Compound; Symmetry; System; Method; Computed E_gap [eV]
monoclinic Ni6Sc2Si; C2/m; -; HSE06; 0.00
Ba2RuO2Se2; C2/m; (010) surface, 8.0 Å film; HSE06; 0.95